| Compound | Symmetry | observed | Theory | Remark | net magnetization [μB/atom] |
|---|---|---|---|---|---|
| Ca3V10O25 | P1 | - | r²SCAN+U | the magnetic order is undecided | 0.16 |
| Ba4Au2O7 | P21/c | - | r²SCAN+U | - | 0.00 |
| HfTeSe4 | P2/m | - | r²SCAN+rVV10 | - | 0.00 |
| CaNiP2O7 | P-1 | - | r²SCAN+U | - | 0.00 |
| RaIn2P2 | P63/mmc | - | r²SCAN+rVV10 | - | 0.00 |
| GaPd2Pr | Pnma | - | r²SCAN | 4f moments left out | 0.00 |
| Rb2TeSe4 | C2/m | - | r²SCAN+rVV10 | - | 0.00 |
| Ga2InN3 | Cmc21 | - | r²SCAN | - | 0.00 |
| CdMg3Se4 | P-43m | - | r²SCAN+rVV10 | - | 0.00 |
| B20-type manganese monogermanide | - | saturation moment per atom = 0.95 μB (B20, in a saturating field, 5 K, approximate; field-induced technical saturation above about 13 T, helimagnet, magnetization curves) | r²SCAN | - | 0.00 |
| CaSc2O4 | Cmce | - | HSE06 | - | 0.00 |
| Sc6CP2 | P21/c | - | r²SCAN | - | 0.18 |
| wurtzite AlSb | P63mc | - | r²SCAN+rVV10 | - | 0.00 |
| Ag2Pd5Ce | I4/mmm | - | r²SCAN+rVV10 | - | 0.00 |
| Pd4Fe5 | I4/mmm | - | r²SCAN | - | 1.85 |
| Ba3ZnON2 | P4/mmm | - | r²SCAN | - | 0.00 |
| Sn2Hf5 | Cmcm | - | r²SCAN | - | 0.00 |
| Hf4CN | Cmmm | - | r²SCAN+rVV10 | - | 0.00 |
| GaBaK | Cmcm | - | r²SCAN | - | 0.00 |
| Sn3BaS4 | P21/c | - | r²SCAN+rVV10 | - | 0.00 |
| Ti3Pb7O20 | Cmmm | - | r²SCAN | - | 0.00 |
| BeHgSn2As4 | I-42m | - | r²SCAN+rVV10 | - | 0.00 |
| IrCaF6 | R-3 | - | r²SCAN | the magnetic order is undecided | 0.12 |
| CrGaTeO6 | P42nm | - | r²SCAN+U | - | 0.00 |